W4Sn3MoS16 [P-6m2] / PET-MAD-S 1.6 (machine-learned potential) (remark: doubtful: it includes the strain energy of another functional's geometry) / formation energy -0.51 eV per atom
PbSi2Ge3 [P3m1] / DFT (PBE) / formation energy 0.18 eV per atom
ZrSiC2 [P3m1], B_C center (site 2 of 6), 1 in 24 / DFT (r2SCAN) / substitution energy 1.41 eV
alpha-CsSnI3 / DFT (PBEsol) / lattice constant a 6.160 Å / density 4.492 g/cm³ / mean distance to the nearest neighbour 3.335 Å / mean distance from Sn to its 6 nearest neighbours 3.080 Å [expt.: a = 6.219 Å (α, cubic perovskite, high-temperature phase, stable above 426 K)]